Simulation summary

r²SCAN+rVV10 gives the etch step Br2(g) → Br (on 1 O) + Br (on 1 Zr) (Br2 breaking its Br-Br bond) on clean monoclinic ZrO2(-111) surface (simulation cell of 1.33 nm²) a zero-point vibrational energy (ZPVE) correction to the barrier height from the adsorbed state of 0.00 eV, a zero-point energy difference, transition state minus isolated reactants of 0.01 eV, a ΔZPE for reactant adsorption of 0.01 eV and a ZPE correction to the reaction energy (separated reactants → product) of 0.02 eV.